crystal  space group  method  remark  ΔH_mix relative to VRuPt2 (P4/mmm) and VRuCo2 (P4/mmm) [meV per atom]
orthorhombic VRuCoPt  Pmmm  r2SCAN  doubtful: the cell and its end members may not have kept one structure  -28.92